DFT results

Compound; Functional; Remark; Result
crystalline HfNbN2 on amorphous HfSiO4 with 2 O/nm² between them; r2SCAN with HSE06 band edges; "a learned potential made the glass; doubtful"; hole injection barrier 4.404 eV
Pb₃O₄ (110)/ZrSiO₄ (100) heterostructure; r2SCAN+rVV10 with HSE06 band edges; -; "ΔE_v (Pb₃O₄ relative to ZrSiO₄) 2.00 eV; ΔE_c (Pb₃O₄ relative to ZrSiO₄) -2.75 eV"
FeCo (110) on top of YGe₃ (010); r2SCAN+rVV10; -; "work of separation per unit area 3.58 J/m2; shortest nearest-neighbour distance across the interface 2.42 angstrom; contact potential difference 0.21 eV"
ZnSnP₂ (110)/Si (110) heterostructure; r2SCAN+rVV10 with dielectric-dependent hybrid r2SCAN band edges; not checked against measurements; "ΔE_v (ZnSnP₂ relative to Si) -0.25 eV; ΔE_c (ZnSnP₂ relative to Si) 0.42 eV"
VPd₂/4H-SiC (0001̄) stack; r2SCAN with HSE06 band edges; this method failed its lab check; "electron injection barrier 1.29 eV; hole injection barrier 1.84 eV"
a-Hf₀.₇Ta₀.₃O₁.₃₁N₀.₅₆ on 1L-MoS₂; r2SCAN; "a learned potential made the glass; this method failed its lab check"; "density ρ of the insulating film 9.313 g/cc; ε_∞ of the gate dielectric 5.292"
monolayer PtS2 on Al(111); r2SCAN+rVV10; -; "work of separation without relaxation 0.700 J/m2; vertical distance between the monolayer and the surface 2.433 angstrom; contact work function 4.079 eV; vacuum level change (sheet-covered minus bare surface) 1.053 eV"
Fd-3m LiGa(100) on Pn-3m SiC2N4(100); r2SCAN+rVV10 with HSE06 band edges; this method failed a lab check: a barrier's change between two metals on one substrate; "electron injection barrier 1.77 eV; hole injection barrier 3.79 eV"
YP (100) on top of Bi₁₂GeO₂₀ (110); r2SCAN+rVV10; this method failed a lab check: work of separation; work of separation per unit area 0.87 J/m2
β-Al0.5Ga1.5O3/β-AlIn0.25Ga0.75O3 on β-Al0.5Ga1.5O3(001); a dielectric-dependent hybrid with spin–orbit coupling; -; "ΔE_c (β-AlIn₀.₂₅Ga₀.₇₅O₃ relative to β-Al₀.₅Ga₁.₅O₃) 0.109 eV; theoretical E_g(β-Al₀.₅Ga₁.₅O₃) 5.547 eV; theoretical E_g(β-AlIn₀.₂₅Ga₀.₇₅O₃) 5.789 eV"
ZrB₁₂ (110) on top of La₂Zr₂O₇ (110); r2SCAN+rVV10; this method failed a lab check: work of separation; work of separation per unit area 1.67 J/m2
Ti₅Se₄ (110) on top of SiC₂N₄ (100); r2SCAN+rVV10; -; "shortest nearest-neighbour distance across the interface 2.01 angstrom; potential step due to the interface dipole -1.80 eV"